formula & space group & functional & incompressibility [GPa] \\
\hline
RuPS & P2₁/c, #14 & PBE & 173 \\